{"formula": "hydroxylated monoclinic HfO2(001), with 7.6 bridging OH per nm², then modified (added HF: 0.9 per nm²)", "case": "recoil ejection of HfF from the surface, 1.06 nm² cell, 0 K, one simulation of a 18.02 eV kick along the outward normal to the whole HfF unit, which is anchored by 6 Hf-O bonds and whose Hf sits 1.90 Å below the top atom", "xc": "r2SCAN molecular dynamics", "remark": "may be off, as the trajectory didn't conserve energy well", "HfFO(OH)2 desorption angle, measured from the normal as it comes clear [°]": 19, "E_trans,∥(HfFO(OH)2) on clearing the surface [eV]": 0.37, "E_kin (rot. + vib.) of the outgoing HfFO(OH)2 as it escapes the surface [eV]": 0.80, "kinetic energy of the substrate when the HfFO(OH)2 group clears the surface [eV]": 2.54, "maximum atomic displacement in the slab as the HfFO(OH)2 clears the surface [Å]": 2.49}